DFT results

an O vacancy near the interface of SiO2 deposited on the polar faces of Al0.25Ga0.75N (2.7 Å into the amorphous SiO2 from interface 2, the N face, (000-1), of Al0.25Ga0.75N against SiO2, at a site bonded to 2 Si) was studied in HISS (remark: one site in one model; shallow levels aren't counted; includes a wider rearrangement of the stack), where its thermodynamically stable charge state for E_F at the Al0.25Ga0.75N valence band maximum equals 2 e and its q (E_F at Al0.25Ga0.75N CBM) equals 0.00 e.